Task: estimate the PBEsol result for LiNa$_{2}$F$_{3}$ (space group C2/m, #12).
Answer: V/N 11.0 Å³ per atom

Q: What does r2SCAN give for LiSn (space group P2/m)?
A: The formation enthalpy is -0.33 eV atom⁻¹.
Measurements on LiSn (ζ) find a formation enthalpy of -70.2 kJ/mol.

Q: What does r2SCAN, of the electrons alone, at long wavelengths give for K3Mg2Cl7 (space group I4/mmm)?
A: The optical birefringence is 0.007 and the index of refraction is 1.595.

Task: estimate the r2SCAN result for SrSbF (space group P4/nmm, #129).
Answer: solar absorptance α$_{s}$ (flat surface) 38 %, localized surface plasmon resonance quality factor −ε$_{1}$/ε$_{2}$ at 633 nm 3.97, R at 633 nm 66 % and visible light transmittance of a film 10 nm thick 83 %

Task: estimate the r2SCAN result for SrSnN2 (space group P63/mmc).
Answer: net spin moment 0.00 μ_B/atom

Task: estimate the r2SCAN result for cherepanovite (rhodium monoarsenide).
Answer: net spin moment 0.00 μ_B/atom

Task: estimate the HSE06 result for Li2CuNbS4 (space group P-42m).
Answer: calculated E$_{g}$^dir 3.37 eV

Q: What does r2SCAN give for PdBe$_{2}$S$_{3}$ (space group P$\bar{4}$m2, #115)?
A: The calculated electronic band gap is 1.15 eV.

Q: What does HSE06 give for In$_{3}$AsSe$_{3}$ (space group Amm2, #38)?
A: The calculated E$_{g}$^dir is 0.93 eV.

Task: estimate the r2SCAN result for In$_{2}$HgMg$_{2}$Li (space group Pmma, #51).
Answer: mass density 6.40 g/cm3, energy above the convex hull of competing phases 58 meV per atom, cohesive energy E$_{c}$ 1.90 eV atom⁻¹ and density of states at the Fermi energy 0.30 per eV per atom

Task: estimate the vdW-DF-cx result for Ag$_{4}$SrSb$_{2}$ (space group R$\bar{3}$m, #166).
Answer: formation enthalpy -0.31 eV atom⁻¹

Task: estimate the r2SCAN+rVV10 result for AlZnBaI$_{7}$ (space group P1, #1).
Answer: formation enthalpy -1.09 eV atom⁻¹